Simulation summary

Formula  Theory  Remark  Result
hexagonal ZnO(101̄0) on a perovskite GdScO₃(110) substrate  r2SCAN+rVV10 with HSE06 band edges  4f levels left out  valence-band offset (ZnO minus GdScO₃) 1.08 eV; conduction-band offset (ZnO minus GdScO₃) -2.68 eV
P3121 GeO2(10-10) on P21 HfZrO4(10-2) [ferroelectric hafnia (210)]  r2SCAN+rVV10 with HSE06 band edges  -  valence-band offset (GeO₂ minus HfZrO₄) -0.72 eV; conduction-band offset (GeO₂ minus HfZrO₄) -1.01 eV